Computed values

antiparallel bilayer of CdI2-type ZnBr2 on SnSe2 sliding from AbC AcB to AbC BaC stacking, sites lettered from the bottom, anions in capitals, strained to a common lattice | HSE06-D3(BJ) on r²SCAN+rVV10 geometries (remark: not checked against measurements) | change in the vacuum-to-vacuum electric potential difference, top minus bottom -9.5 mV | magnitude of ΔP_2D/2 on switching (out-of-plane dipole per unit area) 0.042 pC/m
bilayer of GaSe-type Ga2SeTe (Se-Ga-Ga-Te from the bottom) on ZrSe2 sliding from AbC AbbA to AbC BccB stacking, sites lettered from the bottom, anions in capitals, strained to a common lattice | optB86b-vdW (remark: not checked against measurements; rough, as the gap is nearly or fully closed) | change in the vacuum-to-vacuum electric potential difference, top minus bottom -21.1 mV | magnitude of ΔP_2D/2 on switching (out-of-plane dipole per unit area) 0.093 pC/m
an antiparallel bilayer of CdI2-type ZnCl2 sliding from AbC AcB to AbC BaC stacking, sites lettered from the bottom, anions in capitals | r²SCAN+rVV10 (remark: not checked against measurements) | change in the vacuum-to-vacuum electric potential difference, top minus bottom 5.0 mV | magnitude of ΔP_2D/2 on switching (out-of-plane dipole per unit area) 0.022 pC/m | layer-layer binding energy 12.74 meV Å⁻² | C11 component of the monolayer's 2D stiffness tensor 47.6 N/m | C12 component of the monolayer's 2D stiffness tensor 17.4 N/m
antiparallel BL CdBr2 in the AbC AcB → AbC BaC sliding transition, sites lettered from the bottom, anions in capitals | HSE06-D3(BJ) on r²SCAN+rVV10 geometries (remark: not checked against measurements) | change in the vacuum-to-vacuum electric potential difference, top minus bottom 11.6 mV | magnitude of ΔP_2D/2 on switching (out-of-plane dipole per unit area) 0.051 pC/m